InGa2Al3As2P4 (space group Cm) / PBE+D4 / volume 22 Å³ per atom
monoclinic AlBN2 (space group Pm), neutral vacant boron site (VB), 32 atoms/cell / DFT-PBEsol / mean outward shift of the defect site's first shell of neighbours 0.362 Å / largest shift of a host atom 1.130 Å
trigonal Al3NP2 (space group P3m1), (11-20) facet, thickness t = 5.4 Å / DFT-PBEsol / calculated band gap 0.7 eV
monoclinic As2O3 (space group P21/c), ultrathin sheet, 2-layer-thick film / r²SCAN+rVV10 / calculated band gap 3.9 eV [experimental value: bulk As2O3 (monoclinic, P21/c): band gap = 4.0 eV]
ordered YCI0.75Br0.25, ultrathin sheet / DFT-PBEsol (remark: doubtful) / work function 4.5 eV
orthorhombic Hf2Zr3C2N3 (space group Immm), (010) facet, thickness t = 4.6 Å / DFT-PBE / density of states within about 0.2 eV of the Fermi level 0.255 states/eV per atom
epsilon-GaTe (space group P-6m2), ultrathin sheet, 1-layer / HSE06@PBE / electron affinity 3.5 eV
trigonal ordered SnSSe0.5Te0.5 (space group P3m1), arsenic substitutional on sulfur (AsS) (site 1 of 2), 12.5% As-doped / r²SCAN+rVV10 / density of states within about 0.4 eV of the Fermi level 0.281 states/eV per atom